Calculated properties

Within ωB97M-V//r2SCAN+rVV10, acetylacetone (enol) adsorbed on amorphous Ta2O5 with 4.7 OH per nm² (undissociated, 0.79 molecules/nm²) (remark: not checked against measurements; one small patch, and a learned potential made the glass; the surface is metastable, as it has a lower form) is found to have an adsorption energy (negative if bound) of -1.45 eV.
Within hybrid DFT (HSE06), C in an interstitial position in α-aluminum(III) oxide [R-3c] (energetically preferred configuration in each charge state) (remark: a doubtful state; the supercell may bias an open shell's anisotropy; not checked against measurements) is found to have a lowest principal elastic dipole moment at charge -1 and EF = Ev (positive sign: defect expands the lattice) of 7.0 eV, a middle of the three eigenvalues of the elastic dipole P, charge state q = -1, Fermi level pinned at the VBM, P > 0 for expansion of 21.9 eV and a P1 in the -1 charge state for EF = Ev (elastic dipole principal values ordered P1 ≥ P2 ≥ P3, positive for dilatation of the crystal) of 34.7 eV.
the aqueous oxidation of the Si-Ge bond of SiH3-GeH3 (a cluster model of SiGe) by H2O2 with F⁻ (3 further explicit waters, etchant at 1 mol/L, its parts already together, multistep oxidation) was studied in ωB97M-V/SMD//B3LYP-D4 (remark: this method missed its lab check; the change with temperature is unreliable; ωB97M-V's barriers for Ge and SiGe are far above those from measured etch rates), where its ΔG‡(80 °C, largest rise from reactants or any earlier minimum) equals 111.9 kJ/mol and its log10 k (Eyring, per bond, k in s⁻¹, 80 °C, 1 M preassociated etchant) equals -3.7.
Within DFT (LDA), polar o-HfO2 with 6.25% of the cations replaced by In and 1.56% of the O sites left vacant as compensation (uniform switching through the tetragonal structure, (111) film, ε_biax = 0%, one quasirandom Hf30In2O63 cell) (remark: not checked against measurements) is found to have a barrier height for polarization switching of 59.0 meV per formula unit, an energy of the polarization-reversed state with respect to the starting state, for a fixed dopant arrangement of -1.0 meV per formula unit and a spontaneous polarization Ps (half the switched charge along c) of 52.7 μC cm⁻².
Within hybrid DFT (HSE06), Mo substituting for Al in ordered In0.25Al0.75P [P-43m] (ordered alloy) is found to have a zero-phonon transition energy for hole capture by the q = 0 defect of 1.20 eV, a lattice relaxation energy for hole capture by the 0 charge state of 0.23 eV, a ⟨ħω⟩ (h⁺ capture, initial q = 0) of 39 meV, a lower bound to the Huang-Rhys S factor for hole capture at a centre in charge state 0 of 6.0, a classical barrier ΔEb for non-radiative hole capture in the 0 charge state of 1.02 eV and a free-to-bound emission peak (radiative hole capture, initial q = 0) of 0.97 eV.
Within DFT (LDA), P42/nmc-phase HfO2 whose cation sites are 12.5% Gd and whose anion sites are 6.25% F (unstressed, disorder represented by a single Hf28Gd4O60F4 quasirandom cell) (remark: the same calculation in r2SCAN+rVV10 missed its lab check; the tetragonal cell is distorted, and is tetragonal only on average) is found to have an energy relative to the polar o-phase (Pca2_1) of 22.8 meV per formula unit.
Within r2SCAN with half a core hole, an O atom (neighbours Zn at 2.03 Å (which has 4 O), In at 2.14 Å (5 O), In at 2.25 Å (6 O), In at 2.29 Å (6 O); 2.67 Å from the defect) at an O vacancy (charge 0; the missing O was bonded to 3 In and 1 Zn; nearest metals In at 1.7 Å, In at 2.2 Å, Zn at 2.3 Å, In at 2.7 Å and Zn at 3.4 Å) in amorphous ternary oxide containing indium and zinc in a mole ratio of 2 to 1 (broadening of 1 eV, energy axis shifted so the ZnO peak matches experiment) (remark: such values missed their lab check; a learned potential made the glass; it may ionize in a larger cell) is found to have a leading-edge position of the O K-edge XAS at σ_abs = 0.25 Mb of 531.45 eV, a centroid energy of the O K-edge absorption spectrum between 528 and 548 eV of 538.10 eV, an O K-edge XAS peak position (1st of 3 peaks) of 533.2 eV, a position of the 2nd of 3 oxygen K-edge absorption peaks of 535.2 eV and an O K-edge absorption peak energy (3rd of 3 peaks) of 537.4 eV.
Within HSE06-D3(BJ)//r2SCAN+rVV10, the reaction O-Zr(OtBu)3* + H2O → O-Zr(OH)(OtBu)2* + tBuOH (co-reactant's ligand exchange; following O-H* + Zr(OtBu)4 → O-Zr(OtBu)3* + tBuOH; the grafted Zr is bonded to two O of the surface) on hydroxylated monoclinic ZrO2(-111) surface bearing 4.5 bridging OH per nm² (1.33 nm² supercell) (remark: not checked against measurements) is found to have an E_ads before reaction (negative = bound) of -1.17 eV, a ΔE from infinitely separated reactants to infinitely separated products of -0.07 eV, a reaction energy from isolated reactants to adsorbed products (before desorption) of -0.54 eV and a gaseous product desorption energy of 0.47 eV.
the encounter complex in the gas-phase protolytic reaction of Sn(NH2)2Cl2 with NH3 yielding Sn(NH2)3Cl and HCl (total electron spin 0) was studied in ωB97X-D3(BJ), where its Sn–Cl separation for the bond that undergoes scission in the reaction equals 2.42 Å, its Mayer bond order of the reaction's scissile Sn–Cl bond equals 0.83, its H–N separation for the bond that undergoes scission in the reaction equals 1.02 Å, its Mayer bond order of the reaction's scissile H–N bond equals 0.95, its tin–nitrogen distance for the bond that the reaction forms equals 2.22 Å and its Mayer bond order of the new Sn–N bond made by the reaction equals 0.53.
Within HSE06 on r2SCAN geometries, an O atom (bonded to 2 Ga and 1 Zn; 3.18 Å from the defect) at interstitial H (charge +1; as a hydroxyl; nearest metals Ga at 2.4 Å, Ga at 2.5 Å, Ga at 2.7 Å, Ga at 3.1 Å and Ga at 3.4 Å) in amorphous ternary oxide containing gallium and zinc in a mole ratio of 5 to 1 (remark: such values missed their lab check; a learned potential made the glass; includes a lasting rearrangement of the glass) is found to have a C_Q (e²qQ/h) of ¹⁷O of 6.14 MHz.
Within HSE06 on r2SCAN geometries, Cd-doped GaP (F-43m, 7.7×10²⁰ cm⁻³, 3.12% of Ga sites substituted) (periodic charge-neutral doping, pristine r2SCAN lattice constants, SOC not included) (remark: not checked against measurements) is found to have an impurity potential seen by holes 0.27 eV from EV at a crystal momentum transfer of 0.58 Å⁻¹ (rms matrix element × V_cell) of 84 eV Å³.
An In atom (bonded to 6 O at 2.09 to 2.37 Å) in a-InGaZnO (In:Ga:Zn = 5:1:3) (quenched sample no. 5, free of defects) was studied in r2SCAN with semicore states (remark: such values missed their lab check, which had only other elements; a learned potential made the glass), where its quadrupole coupling constant C_Q of ¹¹⁵In equals -282 MHz.
substitutionally Cl-doped HfS2 (P-3m1, 5.56% of S sites, 1.7×10²¹ cm⁻³) (layered bulk, neutral dopants in a periodic supercell, undoped r2SCAN+rVV10 lattice parameters, without SOC) was studied in HSE06 on r2SCAN+rVV10 geometries (remark: not checked against measurements), where its band velocity at the Fermi surface normalized to the undoped band's (corrected for the dopant array's band folding) equals 0.95, its unfolded spectral weight at the Fermi wave vector kF equals 96 %, its Cl band character at EF equals 0.8 % and its projected weight of the undoped band on the atom to be replaced, at the Fermi surface equals 1.4 %.
Within DFT (r2SCAN), a Zn atom (bonded to 4 O; 3.56 Å from the defect) at interstitial H (charge -1; as H on metal; nearest metals In at 1.9 Å, In at 1.9 Å, In at 2.3 Å, In at 3.0 Å and Zn at 3.6 Å) in amorphous ternary oxide containing indium and zinc in a mole ratio of 5 to 1 (remark: not checked against measurements; a learned potential made the glass; usually not the lowest form at this charge; without the cell's charged background, about 0.2 eV higher per unit of positive charge; with the core hole its sign may differ) is found to have a Zn 1s BE shift (initial state only) vs. mean Zn BE of the defect-free film of 0.02 eV and an initial-state Zn 1s core-level binding energy shift relative to the same atom in the defect-free structure of -0.17 eV.
An O atom (neighbours Zn at 1.92 Å (which has 4 O), In at 2.16 Å (5 O), Zn at 2.29 Å (5 O), In at 2.30 Å (6 O); 3.09 Å from the defect) at an O vacancy holding one H (charge +1; as H on metal; the missing O was bonded to 1 In, 1 Ga and 2 Zn; nearest metals Ga at 1.8 Å, Zn at 2.2 Å, In at 2.5 Å, Zn at 2.9 Å and Ga at 3.2 Å) in a-InGaZnO (In:Ga:Zn = 1:1:2) was studied in LAK on r2SCAN geometries (remark: such values missed their lab check; a learned potential made the glass), where its C_Q (e²qQ/h) of ¹⁷O equals -2.37 MHz and its EFG asymmetry parameter η equals 0.52.
Within DFT (PBEsol), In and Gd co-doped wurtzite AlN (4.17% and 4.17% of cation sites, respectively) (zero stress, one Al44In2Gd2N48 SQS supercell, coherent switching path through the planar layered-hexagonal structure) (remark: not checked against measurements) is found to have a barrier height for polarization switching of 211.9 meV per formula unit, an energy of the polarization-reversed state with respect to the starting state, for a fixed dopant arrangement of 2.0 meV per formula unit and a spontaneous polarization Ps (half the switched charge along c) of 129.0 μC cm⁻².
a Si dangling bond (three O back bonds) near the SiO2/Si(001) interface (model 3) (3.6 Å into the amorphous SiO2 from interface 2, total charge 0, reaction: Si• + H2S → Si-SH + H) was studied in HISS + transition-state theory with a kT/h prefactor (remark: one path at one site in one model; not checked against measurements), where its log10 of the ZPE-corrected reverse rate constant in s⁻¹ at 125 °C equals 10.0 and its log10 of the ZPE-corrected reverse rate constant in s⁻¹ at 400 °C equals 11.4.
The reaction S-S + HCl → S-Cl + H-S of one molecule with one S-S bond in a-GeS2 (at one 2.06 Å bond picked as typical, with the attacked S bonded to 1 S and 1 Ge, and the leaving S to 1 S and 1 Ge at an angle of 94° to the bond, in the product) was studied in r2SCAN+rVV10 (remark: a learned potential made the glass), where its S···S separation between the attacked centre and the departing atom equals 2.81 Å, its interatomic distance from the attacked S center to the Cl of the reacting molecule equals 2.09 Å, its distance between the Cl of the molecule and the transferred H equals 5.14 Å and its distance of the transferred hydrogen atom from the leaving sulfur atom equals 1.35 Å.
Within binary-encounter-Bethe (BEB) theory on Hartree-Fock orbitals with an ωB97M-V threshold, gaseous CrCl4 (name: chromium tetrachloride) (remark: not checked against measurements; its ionization threshold is unsure) is found to have a total EI cross section (12 eV) of 0.125 Å², a total EI cross section (15 eV) of 1.12 Å², a total EI cross section (20 eV) of 4.65 Å² and a total EI cross section (30 eV) of 9.38 Å².
A complex of Al substituting for Zn and the Zn vacancy in zinc-blende ZnSe (charge -1, Cs symmetry, local vibrational mode: the 3rd highest of 3) was studied in RPBE at r2SCAN's lattice, where its harmonic vibrational frequency (64-site supercell, single k-point) equals 331 cm-1.
SiCl4* dissociation into SiCl3* and Cl* on Si-terminated NbSi2(10-12) with 16.3 preadsorbed F atoms per nm² (surface cell area 1.53 nm²) was studied in r2SCAN+rVV10//rev-vdW-DF2 (remark: the same calculation in rev-vdW-DF2 missed its lab check on clean surfaces' barriers; the surface itself rearranges; the layer rearranges into a lower form than its reference; the layer has a lower arrangement that the search missed; the barrier may be too high, as the path starts above the reactants' lowest state; counts from the reactant's rearranged layer; the top may be too high, as its layer is in a higher form than the reactant's; may include a further rebuilding of the surface), where its activation energy from the adsorbed reactant equals 3.53 eV.
a free-standing (001) slab of monoclinic (P21/c) HfO2 with 6 cation layers (2×1 lateral cell (53 Å²), no adsorbates, 1 substitutional Mg at Hf sites and 1 V_O, dopants in the subsurface cation layer) was studied in r2SCAN on r2SCAN+rVV10 geometries (remark: not checked against measurements), where its solution energy of Mg taking up rock-salt MgO and giving off monoclinic HfO2 equals 1.104 eV per Mg and its ΔE_vac(doped) − ΔE_vac(undoped) with ΔE_vac taken as dopant-side face minus far face equals 0.54 eV.
An ordered monolayer of the phosphonic acid C10H6F17O3P (R-PO(OH)2 → RPO3H* + ½ H2, R = 1H,1H,2H,2H-perfluorodecyl) on bare Pd(111) surface (coverage 2.54 molecules nm⁻², 1 per surface cell) was studied in BEEF-vdW on rev-vdW-DF2 geometries (remark: not checked against measurements; r2SCAN+rVV10's magnetism here may be an artefact; without spin, though the layer may be magnetic), where its SAM formation energy per molecule vs the unfunctionalized surface and gas-phase precursor (negative if exothermic) equals -1.16 eV.
Within HISS, hydrogen interstitial near the interface between orthorhombic Hf0.5Zr0.5O2(100) and amorphous SiO2 (z = 6.4 Å into a-SiO2 (z = 0 at interface 1), nearest bonded atoms 1 O at q = +1 and 1 Si at q = -1) (remark: one site in one model; its depth differs with its charge; the same calculation in HSE06 missed its lab check) is found to have an ε(+1/-1) above the valence band of orthorhombic-phase Hf0.5Zr0.5O2 of 5.04 eV.